Zn2P2Se6 (R-3) by r2SCAN+rVV10 → electric field gradient (EFG) Vzz at zinc nuclei -0.92 ×10²¹ V/m², Zn-site field-gradient asymmetry parameter 0.00, magnitude of the Zn quadrupole coupling constant 2.71 MHz, highest-frequency Zn NQR line 0.812 MHz, electric field gradient (EFG) Vzz at phosphorus nuclei -0.36 ×10²¹ V/m², P-site field-gradient asymmetry parameter 0.00
Gd3ONS2 (C2/m) by r2SCAN meta-GGA → electric field gradient (EFG) Vzz at oxygen nuclei -1.28 ×10²¹ V/m², O-site field-gradient asymmetry parameter 0.85, magnitude of the O quadrupole coupling constant 0.791 MHz, highest-frequency O NQR line 0.214 MHz, electric field gradient (EFG) Vzz at nitrogen nuclei -1.63 ×10²¹ V/m², N-site field-gradient asymmetry parameter 0.22
Ag2SbBS4 (Pmn21) by r2SCAN meta-GGA → electric field gradient (EFG) Vzz at boron nuclei 0.54 ×10²¹ V/m², B-site field-gradient asymmetry parameter 0.67, magnitude of the B quadrupole coupling constant 0.527 MHz, highest-frequency B NQR line 0.283 MHz
Sc5Pd2Au (I4/mcm) by r2SCAN meta-GGA → electric field gradient (EFG) Vzz at palladium nuclei -8.26 ×10²¹ V/m², Pd-site field-gradient asymmetry parameter 0.44, magnitude of the Pd quadrupole coupling constant 132 MHz, highest-frequency Pd NQR line 38.2 MHz
Cs6Au2BrCl3 (C2/m) by r2SCAN+rVV10 → electric field gradient (EFG) Vzz at bromine nuclei 0.54 ×10²¹ V/m², Br-site field-gradient asymmetry parameter 0.53, magnitude of the Br quadrupole coupling constant 4.03 MHz, highest-frequency Br NQR line 2.11 MHz
Ni5CuZn3 (P-62m) by r2SCAN meta-GGA → electric field gradient (EFG) Vzz at copper nuclei -0.62 ×10²¹ V/m², Cu-site field-gradient asymmetry parameter 0.00, magnitude of the Cu quadrupole coupling constant 3.29 MHz, highest-frequency Cu NQR line 1.64 MHz, electric field gradient (EFG) Vzz at zinc nuclei -1.30 ×10²¹ V/m², Zn-site field-gradient asymmetry parameter 0.65
Ba2GaSe4 (P21/m) by r2SCAN+rVV10 → electric field gradient (EFG) Vzz at gallium nuclei 5.95 ×10²¹ V/m², Ga-site field-gradient asymmetry parameter 0.46, magnitude of the Ga quadrupole coupling constant 24.6 MHz, highest-frequency Ga NQR line 12.7 MHz
Hf4GeSiC2 (P-6m2) by r2SCAN meta-GGA → electric field gradient (EFG) Vzz at germanium nuclei -20.1 ×10²¹ V/m², Ge-site field-gradient asymmetry parameter 0.00, magnitude of the Ge quadrupole coupling constant 95.3 MHz, highest-frequency Ge NQR line 15.9 MHz, electric field gradient (EFG) Vzz at silicon nuclei -8.06 ×10²¹ V/m², Si-site field-gradient asymmetry parameter 0.00
CsAcPdO3 (C2/m) by r2SCAN meta-GGA → electric field gradient (EFG) Vzz at cesium nuclei -11.5 ×10²¹ V/m², Cs-site field-gradient asymmetry parameter 0.11, magnitude of the Cs quadrupole coupling constant 0.953 MHz, highest-frequency Cs NQR line 0.204 MHz, electric field gradient (EFG) Vzz at actinium nuclei 14.8 ×10²¹ V/m², Ac-site field-gradient asymmetry parameter 0.35
BaPd6Ag6 (Immm) by r2SCAN meta-GGA → electric field gradient (EFG) Vzz at barium nuclei 1.41 ×10²¹ V/m², Ba-site field-gradient asymmetry parameter 0.65, magnitude of the Ba quadrupole coupling constant 8.05 MHz, highest-frequency Ba NQR line 4.30 MHz
Ti2Ru5SiB2 (P4/mbm) by r2SCAN meta-GGA → electric field gradient (EFG) Vzz at titanium nuclei -2.15 ×10²¹ V/m², Ti-site field-gradient asymmetry parameter 0.92, magnitude of the Ti quadrupole coupling constant 12.9 MHz, highest-frequency Ti NQR line 2.51 MHz, electric field gradient (EFG) Vzz at silicon nuclei 2.60 ×10²¹ V/m², Si-site field-gradient asymmetry parameter 0.00
Mg3NiCu2 (Cmmm) by r2SCAN meta-GGA → electric field gradient (EFG) Vzz at nickel nuclei -0.64 ×10²¹ V/m², Ni-site field-gradient asymmetry parameter 0.10, magnitude of the Ni quadrupole coupling constant 2.51 MHz, highest-frequency Ni NQR line 1.26 MHz, electric field gradient (EFG) Vzz at copper nuclei 0.67 ×10²¹ V/m², Cu-site field-gradient asymmetry parameter 0.04
Na2H2S (I4/mmm) by r2SCAN meta-GGA → electric field gradient (EFG) Vzz at sodium nuclei 0.197 ×10²¹ V/m², Na-site field-gradient asymmetry parameter 0.00, magnitude of the Na quadrupole coupling constant 0.495 MHz, highest-frequency Na NQR line 0.248 MHz, electric field gradient (EFG) Vzz at hydrogen nuclei 2.97 ×10²¹ V/m², H-site field-gradient asymmetry parameter 0.00
Mg5AuIn (P4/mmm) by r2SCAN meta-GGA → electric field gradient (EFG) Vzz at indium nuclei -5.29 ×10²¹ V/m², In-site field-gradient asymmetry parameter 0.00, magnitude of the In quadrupole coupling constant 98.8 MHz, highest-frequency In NQR line 16.5 MHz
LuNiGe3 (Cmmm) by r2SCAN meta-GGA → electric field gradient (EFG) Vzz at lutetium nuclei 2.99 ×10²¹ V/m², Lu-site field-gradient asymmetry parameter 0.71, magnitude of the Lu quadrupole coupling constant 252 MHz, highest-frequency Lu NQR line 51.2 MHz, electric field gradient (EFG) Vzz at nickel nuclei -3.04 ×10²¹ V/m², Ni-site field-gradient asymmetry parameter 0.25
double perovskite La2NiRuO6 by r2SCAN+U → electric field gradient (EFG) Vzz at lanthanum nuclei -10.8 ×10²¹ V/m², La-site field-gradient asymmetry parameter 0.57, magnitude of the La quadrupole coupling constant 53.6 MHz, highest-frequency La NQR line 11.1 MHz, electric field gradient (EFG) Vzz at nickel nuclei 0.56 ×10²¹ V/m², Ni-site field-gradient asymmetry parameter 0.98